First-principles data

With DFT-HSE06, we obtain for an O vacancy with added H and Cl near the interface of nitrided SiO2 on the polar faces of 4H-SiC (nitrided SiO2/4H-SiC(0001) Si-face interface 1, 0.9 Å into the amorphous SiO2) (remark: one site in one model; not checked against measurements) a passivation reaction energy (negative if exothermic) exchanging atoms with H2 molecules and Cl2 molecules (Fermi level at mid-gap of 4H-SiC) of -2.35 eV and a passivation reaction energy (negative if exothermic) from HCl (Fermi level at mid-gap of 4H-SiC) of -1.37 eV.